Calculated properties

ThCuPO [P4/nmm] / SevenNet-l3i5 (machine-learned potential) / V/N: 16 Å3/atom
AlCoNb [Amm2], neutral niobium vacancy (next to 7 Al, 5 Co and 4 Nb), simulation box of 36 atoms / r2SCAN meta-GGA / average outward breathing displacement of the defect's nearest neighbours: -0.014 Å / largest atomic shift in the host crystal: 0.221 Å
Zr3S3Se2Te [P3m1], Ta substituting for Zr (next to 6 S), 1 in 12 / r2SCAN+rVV10 / density of states N(E) averaged over approximately E$_{F}$ ± 0.4 eV: 0.300 states/eV per atom
L10 AuCu [P4/mmm], Pt substituting for Au, 1 in 16 / r2SCAN meta-GGA / density of states N(E) averaged over approximately E$_{F}$ ± 0.4 eV: 0.262 states/eV per atom
Ga$_{3}$Rh$_{2}$RuSc$_{3}$ (10$\bar{1}$0) [P$\bar{6}$2m], 18.9 Å thin film / DFT (PBEsol) / surface energy σ: 1.8 J/m²
CaAuF4 [I4/mcm] / HSE06 hybrid DFT (remark: doubtful: the average over energy may be far from the value at the Fermi level itself, and can even change the other way) / density of states N(E) averaged over approximately E$_{F}$ ± 0.4 eV: 0.416 states/eV per atom
PdSr$_{2}$Ba [Cmcm], strontium-site calcium, on 1 of 12 sublattice sites / DFT-LDA / density of states N(E) averaged over approximately E$_{F}$ ± 0.4 eV: 0.679 states/eV per atom
Ga3AlN4 [R3m], C substituting for N (site 4 of 4), 1 in 16 / SevenNet-0 (machine-learned potential) / ΔE$_{sub}$: 3.5 eV
Mg2Pd2Ga3 [C2/m] / r2SCAN meta-GGA / separation of the closest pair of atoms: 2.517 Å
PtLaSi$_{2}$ [C2/c], silicon-site nickel (3-fold site), on 1 of 16 sublattice sites / r2SCAN meta-GGA / ΔE$_{sub}$: 0.8 eV
Zn$_{3}$Pd$_{2}$PtMg$_{3}$ [P$\bar{6}$2m], neutral antisite zinc on the palladium sublattice, simulation box of 27 atoms / rMS-RPBEl / density of states N(E) averaged over approximately E$_{F}$ ± 0.4 eV: 0.344 states/eV per atom
AlGa$_{2}$ScO$_{6}$ [C2/c] / HSE06 hybrid DFT / separation of the closest pair of atoms: 1.818 Å
Ta4CrCo7 [C2], middle pair / r2SCAN meta-GGA (remark: doubtful: the cells may be in different spin or electronic states, so their differences needn't come from the stated change) / density of states N(E) averaged over approximately E$_{F}$ ± 0.4 eV: 1.219 states/eV per atom
Cu4Co2SiGeO10 [Cm] / MS-PBEl / magnetic moment: 0.5 μB/atom
CaZnGa3 [I-4m2], (100) surface, 4.2 Å film / DFT-LDA (remark: doubtful) / density of states N(E) averaged over approximately E$_{F}$ ± 0.2 eV: 0.449 states/eV per atom
SrPt4In [F-43m], Tl substituting for In, 1 in 4 / WC / density of states N(E) averaged over approximately E$_{F}$ ± 0.4 eV: 0.409 states/eV per atom
Au$_{2}$VNb$_{2}$ [I4/mmm], vanadium-site titanium, on 1 of 5 sublattice sites / r2SCAN meta-GGA / ΔE$_{sub}$: 0.0 eV
RhZr$_{8}$ [I4/mmm] / HSE12s / density of states N(E) averaged over approximately E$_{F}$ ± 0.4 eV: 1.224 states/eV per atom
ZnPt$_{2}$CaSi [P4/nmm], neutral silicon vacancy, simulation box of 30 atoms / HSE12s / density of states N(E) averaged over approximately E$_{F}$ ± 0.4 eV: 0.359 states/eV per atom
InZnAg$_{5}$ [P4/mmm] / r2SCAN meta-GGA / density of states N(E) averaged over approximately E$_{F}$ ± 0.4 eV: 0.326 states/eV per atom
RhIr2Te6 [C2/m] / PET-OMat-S (machine-learned potential) / ΔH$_{f}$: -0.3 eV atom⁻¹
SnH2F2 [P21], sheet, 2 layers / rVV10 (remark: doubtful) / conduction-band effective mass: 1.97 m_0
Au$_{2}$SnF$_{8}$ [P$\bar{1}$] / vdW-DF-cx / theoretical smallest valence-to-conduction band gap at the same k-point: 1.555 eV
Au$_{11}$CuSi$_{2}$ [Cm], dopants far apart / HSE06 hybrid DFT / density of states N(E) averaged over approximately E$_{F}$ ± 0.4 eV: 0.267 states/eV per atom